[PBEsol] polar orthorhombic (Pca21) HfO2 with Sr on 3.12% of the cation sites and compensating vacancies on 1.56% of the O sites, (001) film at -1% biaxial strain, one quasi-random Hf31SrO63 cell, uniform polarization reversal with the polar and spacer layers swapping roles (remark: the same calculation in r2SCAN+rVV10 missed its lab check; real films switch at far lower fields): intrinsic switching field from the maximum slope of the energy path, forward = 14.8 MV/cm, intrinsic E_c from the steepest slope of the path (backward) = 13.6 MV/cm
[r2SCAN] ZrO2 (polar orthorhombic Pca2₁) doped with La on 6.25% of the cation sublattice and charge-balanced by vacancies on 1.56% of O sites, zero pressure, single Zr30La2O63 SQS realization, uniform (no nucleation or domain walls) switching via Pbcm with through-plane O displacement past the cations (remark: the same calculation in r2SCAN+rVV10 missed its lab check; real films switch at far lower fields): intrinsic switching field from the maximum slope of the energy path, forward = 14.8 MV/cm, intrinsic E_c from the steepest slope of the path (backward) = 14.4 MV/cm
[r2SCAN] ZrO2:(Sc,Nb) in the polar Pca2₁ phase, on 3.12% and 3.12% of cation sites respectively, zero stress, single Zr30ScNbO64 SQS cell, homogeneous polarization switching with polar and spacer layers interchanged (remark: the same calculation in r2SCAN+rVV10 missed its lab check; another path to the same state is lower; real films switch at far lower fields): intrinsic switching field from the maximum slope of the energy path, forward = 12.4 MV/cm, intrinsic E_c from the steepest slope of the path (backward) = 12.3 MV/cm
[LDA] wurtzite-type Ga0.75Sc0.25N with indium substituted on 16.7% of the cation sites, stress-free, single Ga28Sc12In8N48 special quasirandom structure, collective polarization reversal through the hexagonal-BN-like intermediate (remark: the same calculation in r2SCAN+rVV10 missed its lab check; real films switch at far lower fields): intrinsic switching field from the maximum slope of the energy path, forward = 21.7 MV/cm, intrinsic E_c from the steepest slope of the path (backward) = 22.3 MV/cm
[PBEsol] wurtzite AlN doped with 8.33% Y on the cation sites, with the dopants aligned in continuous columns along the c axis, Al44Y4N48 cell relaxed to zero stress, spatially uniform P reversal passing through the layered hexagonal configuration (remark: the same calculation in r2SCAN+rVV10 missed its lab check; real films switch at far lower fields): intrinsic switching field from the maximum slope of the energy path, forward = 29.0 MV/cm, intrinsic E_c from the steepest slope of the path (backward) = 29.0 MV/cm
[LDA] polar orthorhombic (Pca21) HfO2 with Y on 6.25% of the cation sites, Si on 3.12% of the cation sites and compensating vacancies on 1.56% of the O sites, stress-free, one quasi-random Hf29Y2SiO63 cell, uniform polarization reversal with oxygen crossing the cation planes, through Pbcm (remark: the same calculation in r2SCAN+rVV10 missed its lab check; real films switch at far lower fields): intrinsic switching field from the maximum slope of the energy path, forward = 21.7 MV/cm, intrinsic E_c from the steepest slope of the path (backward) = 21.3 MV/cm
[r2SCAN+rVV10] polar orthorhombic (Pca21) Hf0.5Zr0.5O2 with Y on 6.25% of the cation sites and compensating vacancies on 1.56% of the O sites, (111) film at -3% biaxial strain, one quasi-random Hf15Zr15Y2O63 cell, uniform polarization reversal with oxygen crossing the cation planes, through Pbcm (remark: this method missed its lab check; real films switch at far lower fields): intrinsic switching field from the maximum slope of the energy path, forward = 14.2 MV/cm, intrinsic E_c from the steepest slope of the path (backward) = 13.4 MV/cm
[r2SCAN] polar orthorhombic (Pca21) ZrO2 with La on 3.12% of the cation sites and Ta on 3.12% of the cation sites, stress-free, one quasi-random Zr30LaTaO64 cell, uniform polarization reversal through the tetragonal structure (remark: the same calculation in r2SCAN+rVV10 missed its lab check; real films switch at far lower fields): intrinsic switching field from the maximum slope of the energy path, forward = 10.1 MV/cm, intrinsic E_c from the steepest slope of the path (backward) = 9.0 MV/cm
[r2SCAN+rVV10] orthorhombic Pca2₁ HfO2, (011) film, -3% biaxial strain, homogeneous switching via Pbcm with O crossing the cation planes (remark: this method missed its lab check; real films switch at far lower fields): intrinsic switching field from the maximum slope of the energy path, forward = 16.8 MV/cm, intrinsic E_c from the steepest slope of the path (backward) = 16.8 MV/cm
[r2SCAN] wurtzite-type GaN with gadolinium substituted on 16.7% of the cation sites, (0001)-oriented film at -1% epitaxial strain, biaxial, one Ga40Gd8N48 special quasirandom structure, uniform switching through the hexagonal layered (h-BN-type) phase (remark: the same calculation in r2SCAN+rVV10 missed its lab check; real films switch at far lower fields): intrinsic switching field from the maximum slope of the energy path, forward = 40.7 MV/cm, intrinsic E_c from the steepest slope of the path (backward) = 39.3 MV/cm
[PBEsol] polar orthorhombic (Pca21) HfO2 with Gd on 12.5% of the cation sites and compensating vacancies on 3.12% of the O sites, stress-free, one quasi-random Hf28Gd4O62 cell, uniform polarization reversal through the tetragonal structure (remark: the same calculation in r2SCAN+rVV10 missed its lab check; real films switch at far lower fields): intrinsic switching field from the maximum slope of the energy path, forward = 9.0 MV/cm, intrinsic E_c from the steepest slope of the path (backward) = 2.0 MV/cm
[LDA] polar o-HfO2 with 75% of the cations replaced by Zr, zero pressure, single Zr24Hf8O64 SQS realization, uniform (no nucleation or domain walls) switching via Pbcm with through-plane O displacement past the cations (remark: the same calculation in r2SCAN+rVV10 missed its lab check; real films switch at far lower fields): intrinsic switching field from the maximum slope of the energy path, forward = 15.2 MV/cm, intrinsic E_c from the steepest slope of the path (backward) = 15.2 MV/cm
[LDA] wurtzite-structure ZnO, (0001) film, +2% biaxial strain, homogeneous polarization switching via the h-BN-like structure (remark: the same calculation in r2SCAN+rVV10 missed its lab check; real films switch at far lower fields): intrinsic switching field from the maximum slope of the energy path, forward = 20.7 MV/cm, intrinsic E_c from the steepest slope of the path (backward) = 20.7 MV/cm
[r2SCAN+rVV10] polar Pca2₁ phase of HfO2 with 3.12 cat.% Y and F on 1.56% of anion sites, zero pressure, single Hf31YO63F SQS realization, uniform (no nucleation or domain walls) switching via Pbcm with through-plane O displacement past the cations (remark: this method missed its lab check; real films switch at far lower fields): intrinsic switching field from the maximum slope of the energy path, forward = 17.2 MV/cm, intrinsic E_c from the steepest slope of the path (backward) = 17.2 MV/cm
[r2SCAN+rVV10] orthorhombic Pca21 ZrO2 in which Y takes 12.5% of the metal sites by filling one adjacent metal plane after another normal to the a axis and 3.12% of the O atoms are removed to balance the charge, stress-free conditions, Zr28Y4O62 computational cell, concerted polarization reversal of the whole cell via the tetragonal state (remark: this method missed its lab check; the polar phase is strongly distorted; includes an atom's hop to another site; real films switch at far lower fields): intrinsic switching field from the maximum slope of the energy path, forward = 7.1 MV/cm, intrinsic E_c from the steepest slope of the path (backward) = 6.8 MV/cm
[r2SCAN+rVV10] Hf0.5Zr0.5O2 (polar orthorhombic Pca2₁) doped with Sc on 6.25% of the cation sublattice and charge-balanced by vacancies on 1.56% of O sites, zero stress, single Hf15Zr15Sc2O63 SQS, homogeneous polarization switching via the tetragonal phase (remark: this method missed its lab check; real films switch at far lower fields): intrinsic switching field from the maximum slope of the energy path, forward = 11.7 MV/cm, intrinsic E_c from the steepest slope of the path (backward) = 11.2 MV/cm
[r2SCAN+rVV10] polar orthorhombic Hf0.5Zr0.5O2 containing Ge on 3.12% of cation sites and uncompensated V_O on 1.56% of O sites, zero stress, single Zr16Hf15GeO63 SQS, homogeneous polarization switching via the tetragonal phase (remark: this method missed its lab check; real films switch at far lower fields): intrinsic switching field from the maximum slope of the energy path, forward = 14.5 MV/cm, intrinsic E_c from the steepest slope of the path (backward) = 6.1 MV/cm
[r2SCAN] polar o-ZrO2 with 6.25% of the cations replaced by Si, (111) thin film, in-plane biaxial strain 0%, one Zr30Si2O64 quasirandom supercell, homogeneous ferroelectric switching along the Pbcm path in which O²⁻ penetrates the cation planes (remark: the same calculation in r2SCAN+rVV10 missed its lab check; real films switch at far lower fields): intrinsic switching field from the maximum slope of the energy path, forward = 19.9 MV/cm, intrinsic E_c from the steepest slope of the path (backward) = 20.2 MV/cm
[LDA] polar orthorhombic (Pca21) ZrO2 with V on 12.5% of the cation sites and compensating vacancies on 3.12% of the cation sites, stress-free, one quasi-random Zr27V4O64 cell, uniform polarization reversal with oxygen crossing the cation planes, through Pbcm (remark: the same calculation in r2SCAN+rVV10 missed its lab check; real films switch at far lower fields): intrinsic switching field from the maximum slope of the energy path, forward = 18.0 MV/cm, intrinsic E_c from the steepest slope of the path (backward) = 30.8 MV/cm
[PBEsol] wurtzite-type AlN with lanthanum substituted on 8.33% of the cation sites, (0001)-oriented film at -3% epitaxial strain, biaxial, one Al44La4N48 special quasirandom structure, uniform switching through the hexagonal layered (h-BN-type) phase (remark: the same calculation in r2SCAN+rVV10 missed its lab check; real films switch at far lower fields): intrinsic switching field from the maximum slope of the energy path, forward = 57.2 MV/cm, intrinsic E_c from the steepest slope of the path (backward) = 54.3 MV/cm
[r2SCAN] polar orthorhombic (Pca2_1) ZrO2, Gd on 3.12% of cation sites, Sc on 3.12% of cation sites, compensating O vacancies on 1.56% of O sites, zero pressure, single Zr30GdScO63 SQS realization, uniform (no nucleation or domain walls) switching via Pbcm with through-plane O displacement past the cations (remark: the same calculation in r2SCAN+rVV10 missed its lab check; real films switch at far lower fields): intrinsic switching field from the maximum slope of the energy path, forward = 15.5 MV/cm, intrinsic E_c from the steepest slope of the path (backward) = 14.9 MV/cm
[r2SCAN+rVV10] ZrO2 (polar orthorhombic Pca2₁) doped with Mg on 3.12% of the cation sublattice and charge-balanced by vacancies on 1.56% of O sites, (001) thin film, in-plane biaxial strain -1%, one Zr31MgO63 quasirandom supercell, homogeneous ferroelectric switching along the Pbcm path in which O²⁻ penetrates the cation planes (remark: this method missed its lab check; real films switch at far lower fields): intrinsic switching field from the maximum slope of the energy path, forward = 13.8 MV/cm, intrinsic E_c from the steepest slope of the path (backward) = 13.8 MV/cm
[LDA] polar orthorhombic (Pca2_1) HfO2, La on 3.12% of cation sites, Gd on 3.12% of cation sites, compensating O vacancies on 1.56% of O sites, zero stress, single Hf30LaGdO63 SQS, homogeneous polarization switching via the tetragonal phase (remark: the same calculation in r2SCAN+rVV10 missed its lab check; the tetragonal structure is distorted; real films switch at far lower fields): intrinsic switching field from the maximum slope of the energy path, forward = 17.5 MV/cm, intrinsic E_c from the steepest slope of the path (backward) = 12.3 MV/cm
[PBEsol] polar o-ZrO2 with 6.25% of the cations replaced by Ge, uniform switching through the tetragonal structure, (111) film, ε_biax = -1%, one quasirandom Zr30Ge2O64 cell (remark: the same calculation in r2SCAN+rVV10 missed its lab check; real films switch at far lower fields): intrinsic switching field from the maximum slope of the energy path, forward = 8.9 MV/cm, intrinsic E_c from the steepest slope of the path (backward) = 7.9 MV/cm
[r2SCAN] ZrO2 (polar orthorhombic Pca2₁) doped with Ca on 3.12% of the cation sublattice and charge-balanced by vacancies on 1.56% of O sites, uniform switching through the tetragonal structure, (001) film, ε_biax = 0%, one quasirandom Zr31CaO63 cell (remark: the same calculation in r2SCAN+rVV10 missed its lab check; real films switch at far lower fields): intrinsic switching field from the maximum slope of the energy path, forward = 7.8 MV/cm, intrinsic E_c from the steepest slope of the path (backward) = 5.8 MV/cm
[PBEsol] ZrO2 (polar orthorhombic Pca2₁) doped with Al on 6.25% of the cation sublattice and charge-balanced by vacancies on 1.56% of O sites, (111) thin film, in-plane biaxial strain +2%, one Zr30Al2O63 quasirandom supercell, homogeneous ferroelectric switching along the Pbcm path in which O²⁻ penetrates the cation planes (remark: the same calculation in r2SCAN+rVV10 missed its lab check; the polar phase is strongly distorted; real films switch at far lower fields): intrinsic switching field from the maximum slope of the energy path, forward = 13.5 MV/cm, intrinsic E_c from the steepest slope of the path (backward) = 14.8 MV/cm
[PBEsol] polar orthorhombic (Pca21) ZrO2 with Ti on 6.25% of the cation sites, (111) film at -3% biaxial strain, one quasi-random Zr30Ti2O64 cell, uniform polarization reversal with the polar and spacer layers swapping roles (remark: the same calculation in r2SCAN+rVV10 missed its lab check; real films switch at far lower fields): intrinsic switching field from the maximum slope of the energy path, forward = 10.0 MV/cm, intrinsic E_c from the steepest slope of the path (backward) = 10.0 MV/cm
[LDA] polar orthorhombic (Pca21) HfO2 with Ba on 3.12% of the cation sites and compensating vacancies on 1.56% of the O sites, (001) film at +3% biaxial strain, one quasi-random Hf31BaO63 cell, uniform polarization reversal with oxygen crossing the cation planes, through Pbcm (remark: the same calculation in r2SCAN+rVV10 missed its lab check; real films switch at far lower fields): intrinsic switching field from the maximum slope of the energy path, forward = 16.6 MV/cm, intrinsic E_c from the steepest slope of the path (backward) = 16.4 MV/cm
[LDA] wurtzite Al0.75Sc0.25N doped with Zr (12.5% of cation sites), charge-compensated by cation vacancies (4.17% of cation sites), stress-free, single Al28Sc12Zr6N48 special quasirandom structure, collective polarization reversal through the hexagonal-BN-like intermediate (remark: the same calculation in r2SCAN+rVV10 missed its lab check; real films switch at far lower fields): intrinsic switching field from the maximum slope of the energy path, forward = 6.2 MV/cm, intrinsic E_c from the steepest slope of the path (backward) = 3.5 MV/cm
[r2SCAN] Pca2_1 ZrO2:Sc with 6.25% Sc on the cation sublattice and 1.56% compensating plus 1.56% uncompensated V_O on the O sublattice, zero stress, single Zr30Sc2O62 SQS cell, homogeneous polarization switching with polar and spacer layers interchanged (remark: the same calculation in r2SCAN+rVV10 missed its lab check; real films switch at far lower fields): intrinsic switching field from the maximum slope of the energy path, forward = 8.3 MV/cm, intrinsic E_c from the steepest slope of the path (backward) = 6.4 MV/cm
[LDA] ferroelectric orthorhombic (Pca2_1) HfO2 with 1.56% uncompensated oxygen vacancies (per O site), (111) film at 0% biaxial strain, Hf32O63 cell, uniform polarization reversal through the tetragonal structure (remark: the same calculation in r2SCAN+rVV10 missed its lab check; real films switch at far lower fields): intrinsic switching field from the maximum slope of the energy path, forward = 19.3 MV/cm, intrinsic E_c from the steepest slope of the path (backward) = 19.9 MV/cm
[LDA] Pca2_1 ZrO2:Al with 6.25% Al on the cation sublattice and 1.56% compensating plus 1.56% uncompensated V_O on the O sublattice, zero stress, single Zr30Al2O62 SQS cell, homogeneous polarization switching with polar and spacer layers interchanged (remark: the same calculation in r2SCAN+rVV10 missed its lab check; real films switch at far lower fields): intrinsic switching field from the maximum slope of the energy path, forward = 9.4 MV/cm, intrinsic E_c from the steepest slope of the path (backward) = 4.0 MV/cm